Computed values

crystal & symmetry & system & method & defect formation enthalpy ΔHf [eV] \\
\hline
MnNi2Al4 & R-3m & neutral manganese vacancy, 28-atom cell, from the pure elements & PBEsol & 0.25 \\